Simulation summary

| crystal | case | functional | shortest bond from adsorbate Al to surface Cu [Å] | shortest bond from adsorbate C to surface Cu [Å] | largest change in Al-C bond length on adsorption [Å] | largest change in C-H bond length on adsorption [Å] |
|---|---|---|---|---|---|---|
| AlEt3 adsorbed on bare Cu(111) | coverage 1.14 per nm², intact | r²SCAN+rVV10 | 2.53 | 2.16 | 0.219 | 0.012 |